Simulation summary

formula, symmetry, case, method, "ωp,intra [eV]"
trigonal GaFe₄Mn, P3̄m1, -, "r²SCAN, from the optical spectrum", 4.94
Mg2IrAl, F-43m, -, "r²SCAN, from the optical spectrum", 6.60
orthorhombic CuHf, Cmcm, -, "r²SCAN, from the optical spectrum", 3.88
Heusler FeCo₂Ge, Fm3̄m, -, "r²SCAN, from the optical spectrum", 5.92
orthorhombic Sc₄O, Cmce, "wavelength: 633, thickness: 10", "PBEsol, from the optical spectrum", 2.45
BaOsSi, P4/nmm, "wavelength: 633, thickness: 10", "PBEsol, from the optical spectrum", 2.33
monoclinic Hf₄CO, P2₁/c, -, "r²SCAN, from the optical spectrum", 2.93
monoclinic Ta₉Ti₇Ba₆O₄₂, Cm, -, "r²SCAN, from the optical spectrum", 0.95
orthorhombic Pd₆Si, Cmcm, -, "r²SCAN, from the optical spectrum", 3.54
Ni2In-type GaPtMn, -, -, "r²SCAN, from the optical spectrum", 6.71
orthorhombic WTa₃B₄, Amm2, -, "r²SCAN, from the optical spectrum", 5.46
MgAl2Ge2, P-3m1, -, "r²SCAN, from the optical spectrum", 1.51